DFT results

PdSc15O16(SeO3)8 (P1) by HSE06 → computed band gap with spin-orbit coupling 2.77 eV
Li3Hf9Ni3Pd5PtAl3Sn6 (Cm) by HSE06 → computed band gap with spin-orbit coupling 0.61 eV